substrate-free HfO2 film 6 cation layers thick, cut parallel to the (001) plane of the monoclinic P21/c crystal, 2×1, bare, 1 Ce for Hf per cell (53 Å²), dopants in the middle layers of the film
functional: LDA on r2SCAN+rVV10 geometries
remark: not checked against measurements
solution energy (taking up fluorite CeO2 and giving off monoclinic HfO2): 0.853 eV per Ce
magnitude of the change on doping in the vacuum-level step: 0.01 eV